DFT results

Formula; System; Method; Remark; Calculated gap of the cell at Γ (before the molecule comes) [eV]; Calculated gap of the cell at Γ (with the molecule beside it, before it reacts) [eV]; Calculated gap of the cell at Γ (in the product) [eV]
SiCO glass without hydrogen (carbon content 9 at.%, represented by Si42C10O64); reaction Si-O + H2S → Si-SH + H-O of one molecule with one Si-O bond, at one 1.67 Å bond picked as typical, with the attacked Si bonded to 3 O and 1 C, and the leaving O to 2 Si at an angle of 131° to the bond; PBE0-D3(BJ) on r2SCAN+rVV10 geometries; the glass is a bond-switching model; 6.71; 5.85; 6.39